{"formula": "AlB₅Sb₆", "sg": "#189", "xc": "rVV10", "lowest zone-center optical phonon frequency (negative if imaginary) [cm^-1]": -165.4}
{"formula": "MoSi2-type AlAu2", "sg": "I4/mmm", "case": "on the lattice of MnAu2", "xc": "revPBE", "lowest zone-center optical phonon frequency (negative if imaginary) [cm^-1]": 86.78}
{"formula": "zincblende ZnS", "sg": "#216", "case": "(001) plane strained biaxially by +1%", "xc": "LDA", "lowest zone-center optical phonon frequency (negative if imaginary) [cm^-1]": 286.5, "average electronic part of the relative permittivity": 6.130, "mean long-wavelength refractive index": 2.476, "birefringence (n_e − n_o)": -0.018, "experiment": "unstrained ZnS (wurtzite, P63mc): size of the birefringence = 0.004 (single crystal, at 1400 nm); unstrained ZnS (zincblende, F-43m): electronic permittivity = 5.14, refractive index = 2.37 (average index)"}
{"formula": "AlB₃N₃As", "sg": "#156", "xc": "GFN1-xTB (tight binding)", "lowest zone-center optical phonon frequency (negative if imaginary) [cm^-1]": -43.67}
{"formula": "NiCoB", "sg": "Fmmm", "xc": "PET-OMat-S (machine-learned potential)", "lowest zone-center optical phonon frequency (negative if imaginary) [cm^-1]": 127.7}
{"formula": "ordered Sn₀.₅Ge₀.₅S₀.₂₅Se₁.₇₅", "sg": "#8", "xc": "PET-MAD-S 1.6+D3(BJ) (machine-learned potential)", "lowest zone-center optical phonon frequency (negative if imaginary) [cm^-1]": 23.78}
{"formula": "Sr₂RuHfO₆", "sg": "#87", "xc": "MACE-MPA-0 (machine-learned potential)", "lowest zone-center optical phonon frequency (negative if imaginary) [cm^-1]": -36.32}
{"formula": "InBAs₂", "sg": "#160", "xc": "r2SCAN", "lowest zone-center optical phonon frequency (negative if imaginary) [cm^-1]": 64.21}
{"formula": "C₂Si", "sg": "#156", "case": "(0001) plane strained biaxially by -2.4%", "xc": "PBE", "lowest zone-center optical phonon frequency (negative if imaginary) [cm^-1]": 226.1, "average electronic part of the relative permittivity": 7.009, "mean long-wavelength refractive index": 2.647, "birefringence (n_e − n_o)": 0.011}
{"formula": "NiCu₂Al", "sg": "#216", "xc": "r2SCAN", "lowest zone-center optical phonon frequency (negative if imaginary) [cm^-1]": 177.5}
{"formula": "Li₄CoCuIn₂", "sg": "#160", "xc": "MACE-MPA-0 (machine-learned potential)", "lowest zone-center optical phonon frequency (negative if imaginary) [cm^-1]": 69.98}
{"formula": "ordered W₀.₅Mo₀.₅STe", "sg": "#187", "xc": "rVV10", "lowest zone-center optical phonon frequency (negative if imaginary) [cm^-1]": 24.27}
{"formula": "Co₁₀Pd₅Ni", "sg": "#6", "xc": "SevenNet-0 (machine-learned potential)", "lowest zone-center optical phonon frequency (negative if imaginary) [cm^-1]": 65.22}
{"formula": "ordered Cd₀.₅Zn₀.₅S₀.₅Se₀.₅", "sg": "#156", "xc": "PBE", "lowest zone-center optical phonon frequency (negative if imaginary) [cm^-1]": 45.16}
{"formula": "LaNi₃B₂", "sg": "#191", "xc": "MACE-MPA-0 (machine-learned potential)", "lowest zone-center optical phonon frequency (negative if imaginary) [cm^-1]": 113.1}
{"formula": "La₂MnFeO₆", "sg": "#123", "xc": "SevenNet-l3i5 (machine-learned potential)", "lowest zone-center optical phonon frequency (negative if imaginary) [cm^-1]": -68.85}
{"formula": "In3GaSb4", "sg": "R3m", "xc": "r2SCAN", "lowest zone-center optical phonon frequency (negative if imaginary) [cm^-1]": 30.05}
{"formula": "MnZnOS", "sg": "#156", "case": "uniaxial strain ε = -2.25% along [0001]", "xc": "SevenNet-l3i5 (machine-learned potential)", "lowest zone-center optical phonon frequency (negative if imaginary) [cm^-1]": 78.47}
{"formula": "PbSe", "case": "freestanding sheet, at the lattice parameters of SnSe", "xc": "r2SCAN", "remark": "doubtful: it relaxed to a cell whose proportions differ from the given one's by over 8%", "lowest zone-center optical phonon frequency (negative if imaginary) [cm^-1]": -46.79}
{"formula": "Zn₂ScAl₃O₈", "sg": "#8", "xc": "MACE-MPA-0+D3(BJ) (machine-learned potential)", "lowest zone-center optical phonon frequency (negative if imaginary) [cm^-1]": 107.9}
{"formula": "CrVBi2", "sg": "P-3m1", "xc": "PET-OMat-S (machine-learned potential)", "lowest zone-center optical phonon frequency (negative if imaginary) [cm^-1]": 92.56}
{"formula": "AlCl₃", "case": "freestanding sheet", "xc": "PW91", "lowest zone-center optical phonon frequency (negative if imaginary) [cm^-1]": 106.7}
{"formula": "ordered AlTe₀.₅Se₀.₂₅S₀.₂₅", "sg": "#156", "case": "at 4 GPa", "xc": "r2SCAN+D4", "lowest zone-center optical phonon frequency (negative if imaginary) [cm^-1]": 35.12}
{"formula": "GaBP2", "sg": "R3m", "case": "+1.6% biaxial strain in the (0001) plane", "xc": "PET-OMat-S (machine-learned potential)", "lowest zone-center optical phonon frequency (negative if imaginary) [cm^-1]": 127.7}